Simulation summary

Within HSE06, cubic perovskite CsVF3 is found to have a calculated widest gap near the Fermi level of 4.910 eV, a calculated gap between filled and empty levels of 4.910 eV and a largest spin moment on one atom of 2.483 μB.